Compound; Case; Theory; Remark; Lasting energy change (of the relaxed slab and whatever left it, at rest, over the untouched slab and the free projectile) [eV]
Si(100)-(2×1), with one Cl on each dimer atom; one impact of a neutral 25 eV He atom, incident along the normal, aimed at a point 0.1 Å from the highest Si atom, on a line that passes 0.75 Å from Cl 1.9 Å above the top and 0.10 Å from Si at the top, slab at 0 K; RPBE on r2SCAN geometries; "not checked against measurements; one trajectory, not a mean"; 3.62